According to PBEsol, cesium potassium silver arsenide (Cs<sub>3</sub>KAg<sub>2</sub>As<sub>2</sub>) in No. 6 (remark: doubtful) has a mean electron effective mass of 0.40 m_e.
At the HSE06+D3(BJ) level, CH3Cl3Sn in Pnma (+2.4% shear strain between [001] and [010]) shows a mean electron effective mass of 0.70 m_e.
At the HSE06 level, CsCl-type TlBr in Pm-3m shows a mean electron effective mass of 0.22 m_e. Experiment gives TlBr (Pm-3m) an electron mass of 0.525 m_e (CsCl structure, polaron mass, R point).
At the r²SCAN+D3(BJ) level, C<sub>2</sub>H<sub>6</sub>O<sub>6</sub> in No. 14 (P = 6 GPa) (remark: doubtful) shows a mean electron effective mass of 4.06 m_e.